Simulation summary

formula & symmetry & case & method & remark & result \\
\hline
Al3 Co1 Cu2 Sc2 Zr1 (0 1 0) surface & Amm2, orthorhombic & t$_{film}$ = 17.0 Å & hybrid DFT (HSE06) & - & density of states within about 0.2 eV of the Fermi level 0.557 states/eV per atom \\
Hf1 Ir4 Ti1 Zn2 & I-4m2, tetragonal & - & DFT (r2SCAN) & - & density of states within about 0.4 eV of the Fermi level 0.374 states/eV per atom \\
Pb5 Se7 Sn2 & P-1, triclinic & neutral Pb$_\text{Se}$ (next to 4 Pb and 2 Sn), 28-atom simulation cell, with respect to the elemental phases & PET-OMat-S (machine-learned potential) & - & formation energy 2.45 eV \\
Cl6 Cs2 Ru1 (1 1 0) surface & Fm-3m, cubic & t$_{film}$ = 14.3 Å & HISS & - & ionization energy 7.77 eV \\
O3 Sr1 Ti1 & R-3c, rhombohedral & neutral V$_\text{Sr}$, 40-atom simulation cell, with respect to the elemental phases & r²SCAN-L & doubtful: it includes the strain energy of another functional's geometry & formation energy 8.82 eV \\
In4 S1 Se1 Te2 & R3m, rhombohedral & P$_\text{Te}$ (site 2 of 2), 1-in-8 replacement & r²SCAN+D3(BJ) & - & substitution energy 1.32 eV \\
Li1 O3 Ta1 & Cmcm, orthorhombic & F$_\text{O}$ (next to 2 Li and 1 Ta), 1-in-18 replacement & DFT (PBEsol) & - & lattice constant a 6.546 Å; lattice constant b 7.604 Å; lattice constant c 5.626 Å; mean distance from the doped site to its 3 nearest neighbours 2.061 Å; change in volume per atom 0.195 % \\
LuAu3 & - & (100) film, about 7 Å thick, with Ag for the outermost Au & DFT (r2SCAN) & - & work function 4.17 eV \\